According to DFT (PBEsol), a neutral O self-interstitial (O_i) in trigonal RbFeO6I (P312) (27-atom simulation cell) has a net spin magnetic moment per cell of 8 μ_B and a highest spin moment of any atom of 1.701 μ_B.
According to OFR2, a Si dopant on an As site (Si_As) (site 1 of 3) in rhombohedral Ga5PAs3Sb (R3m) (substitution level 1/12) (remark: doubtful: the moment doesn't fit the electron count, so bands are partly filled on this k-mesh) has a net spin magnetic moment per cell of 0.554 μ_B and a highest spin moment of any atom of 0.046 μ_B.
At the rev-vdW-DF2 level, a Sb dopant on a Ge site (Sb_Ge) in orthorhombic Ca2GeO4 (calcium orthogermanate) (Fddd) (substitution level 1/6) shows a net spin magnetic moment per cell of 0.959 μ_B and a highest spin moment of any atom of 0.144 μ_B.
At the r2SCAN meta-GGA level, a neutral P vacancy defect (Vac_P) in hexagonal NaAlPH (P6_3mc) (72-atom simulation cell) (remark: doubtful) shows a net spin magnetic moment per cell of 0.500 μ_B and a highest spin moment of any atom of 0.014 μ_B.
According to vdW-DF-cx, a Cd dopant on a Fe site (Cd_Fe) in monoclinic LiFeSn2O6 (C2/c) (substitution level 1/4) (remark: not the ground state) has a net spin magnetic moment per cell of 14 μ_B and a highest spin moment of any atom of 3.917 μ_B.
According to CAM-B3LYP, a neutral Si interstitial in Zn2SnSiAs4 (I-42m) (32-atom cell) (remark: doubtful) has a net spin magnetic moment per cell of 0.000 μ_B.
According to rMS-RPBEl, a neutral Cl vacancy in Fr2NiCl6 (Fm-3m) (36-atom cell) has a net spin magnetic moment per cell of 1.001 μ_B and a highest spin moment of any atom of 0.790 μ_B.
At the r2SCAN+D3(BJ) level, a La dopant on a Ba site (La_Ba) (site 3 of 3) in rhombohedral Ba3Y4O9 (R3) (dopant: La, 16.7%) shows a net spin magnetic moment per cell of 1 μ_B and a highest spin moment of any atom of 0.085 μ_B.